At the GGA-PBEsol level, orthorhombic CsNbWO6 (space group Imma, No. 74) shows an a-axis length of 7.305 Å, a b-axis length of 7.375 Å and a lattice parameter c of 10.41 Å.

At the GGA-PBEsol level, a neutral Si(Zn) center in monoclinic Sc2ZnSiO6 (space group P2_1/c, No. 14) (40-atom supercell) shows a total spin magnetic moment of the cell of 1.999 μ_B and a highest spin moment of any atom of 0.236 μ_B.

At the GGA-PBE level, a slab cut parallel to the (10-10) plane of zirconium mononitride (about 8 Å thick, with vanadium in place of the outermost zirconium) shows a magnetization M of 0.14 μ_B/atom.

According to r2SCAN meta-GGA, trigonal AuCuSnBi (space group P3m1, No. 156) has an atomic volume of 22.2 Å3/atom.

According to PBEsol+D3(BJ), rhombohedral InBP2(11-20) surface (space group R3m, No. 160) (5.4 Å thin film) has an ionisation energy of 4.21 eV.

At the DFT-LDA level, rhombohedral AlVC2(11-20) surface (space group R3m, No. 160) (8.1 Å thin film) shows a calculated energy band gap of 0.61 eV.

According to GGA-PBE, trigonal Zn2SeTe(11-20) surface (space group P3m1, No. 156) (8.4 Å thin film) has an ionisation energy of 5.54 eV.

At the PET-OMat-S (machine-learned potential) level, tetragonal Rb5H4Cl(001) surface (space group I4/mmm, No. 139) (6.2 Å thin film) shows a surface energy γ of 0.10 J/m².

At the PET-OMAD-S (machine-learned potential) level, In8P3NAs4 (space group R3m) shows a C44 of 23.49 GPa, a highest Γ-point phonon frequency of the simulation cell of 405.8 1/cm, a ΔE_mix vs. R3m In2PAs and R3m In2NAs of 11.23 meV per atom, a Poisson's ratio (Hill) of 0.306, a Vickers hardness (empirical model) of 4.091 GPa and a polycrystalline longitudinal elastic wave velocity v_l of 4.227 km s⁻¹.

According to MACE-MPA-0 (machine-learned potential), the (110) surface of CdO (space group F-43m) (3.5 Å film) has a surface energy γ of 0.58 J/m². In experiments on CdO (Fm-3m), the mean surface energy is 0.5 J/m² (rough surface enthalpy from heat of dissolution of powder, heat of solution calorimetry).

At the r2SCAN meta-GGA level, the (110) surface of Ti2CoAl3 (space group P4mm) (6.1 Å film) (remark: doubtful: it includes the strain energy of another functional's geometry) shows a surface energy γ of 1.76 J/m².

At the rev-vdW-DF2 level, monoclinic TiSnS4 (space group C2/m, No. 12) shows an atomic volume of 21.2 Å3/atom.

According to HSE03, rutile-type manganese difluoride (remark: not the ground state; doubtful: the run may have ended in a false, metastable or unconverged electronic or spin state) has a highest spin moment of any atom of 4.658 μ_B. In the lab, MnF2 (P42/mnm) shows an ordered moment of 4.98 μB (rutile, for Mn, extrapolated to 0 K).

At the vdW-DF-cx level, a 2D slab of monoclinic MoReS4 (space group Cm, No. 8) (2-layer slab) shows a DOS near E_F (about ±0.2 eV) of 0.462 states/eV per atom.

At the PBE+D3(BJ) level, a Bi(V) center in hexagonal WVS4 (space group P-6m2, No. 187) (1 of 4 replaced) shows an a-axis length of 3.227 Å, a lattice parameter c of 11.90 Å, a mean dopant-site bond length (CN = 6) of 2.621 Å and a ΔV_atom/V_atom of 5.743 %.

According to GGA-PBE, Sr2HfSnO6 (space group Pmna) has an atomic volume of 14.0 Å3/atom.